{"formula": "bare W(110)", "case": "isopropoxodimethylaluminium adsorbed on a full inhibitor layer of aniline (bound by aniline → C6H6N* + ½ H2; 2.7 per nm²), 1.48 nm² cell, gas at 10 Pa", "xc": "transition-state theory on r2SCAN+rVV10", "remark": "not checked against measurements; with estimated vibrations", "common logarithm of the fraction of sites occupied by the intact molecule at equilibrium at 250 °C, disregarding reactions": -2.4}
{"formula": "Si(110):H (one H per topmost Si atom) versus amorphous SiO2, 4.1 OH/nm²", "case": "initial uptake of MoOCl4 with no inhibitor, precursor at 10 Pa", "xc": "transition-state theory on r2SCAN+rVV10 (no better than guessing on published processes)", "remark": "this method missed its lab check on sticking probabilities; first steps on ideal surfaces, not a film's selectivity; one patch of a glass that a learned potential made; the slab has a lower form; this approach missed its lab check on selectivity; uptake on H-terminated Si(110) may be too low", "log10[R(H/Si(110))/R(SiO2)] at T = 400 °C": -6.0, "log10[R(H/Si(110))/R(SiO2)] at T = 550 °C": -4.3}
{"formula": "(-111) facet of monoclinic HfO2 bearing 2.3 terminal and 2.3 bridging hydroxyl (OH) groups per square nanometer", "case": "reaction Hf(NMe2)4 → Hf(NMe2)3* + NMe2* (Hf(NMe2)4 = tetrakis(dimethylamido)hafnium) at a full inhibitor layer of (dimethylamino)trimethylsilane (bound by SiMe3(NMe2) + H* → SiC3H9* + C2H7N; 3.1 per nm²), 1.31 nm² cell", "xc": "ωB97M-V//r2SCAN+rVV10", "remark": "not checked against measurements; from a constrained structure, not a true saddle", "transition-state level, with the zero of energy at the separated reactants [eV]": 3.53, "activation energy E_a referenced to the adsorbed state [eV]": 4.29, "E_TS(inhibited) − E_TS(uninhibited), each at its best site [eV]": 6.06}
{"formula": "bare Ru(0001)", "case": "reaction C11H19O2* + H2O → Hthd + OH* at a full inhibitor layer of 2,2,6,6-tetramethyl-3,5-heptanedione (enol) (bound by Hthd → C11H19O2* + ½ H2; 1.9 per nm²), 1.57 nm² cell, gas at 10 Pa", "xc": "transition-state theory on rev-vdW-DF2//r2SCAN+rVV10", "remark": "r2SCAN+rVV10 missed its lab check on layers' densities and losses; the reference surface relaxed to a lower form", "activation energy for reaction out of the adsorbed state from the Arrhenius equation at 250 °C [eV]": 0.51, "log10 of the rate constant from the adsorbed state in s⁻¹ at 250 °C": 8.5, "log10 of the reverse rate constant in s⁻¹ at 250 °C": 12.3, "Arrhenius-form activation energy for release of the gaseous product from the surface at 250 °C [eV]": 1.07, "log10 of the first-order rate constant for desorption of the gaseous product in s⁻¹ at 250 °C": 10.9, "log10 of the reaction probability at 250 °C": -0.1}